Cs2NaCrI6 (P-3m1); r²SCAN+rVV10; ΔH_f: -1.3 eV atom⁻¹
BaSrSnO4 (P4/nmm, no. 129); AFQMC on the volume (against r²SCAN); AFQMC volume correction: -1.0 %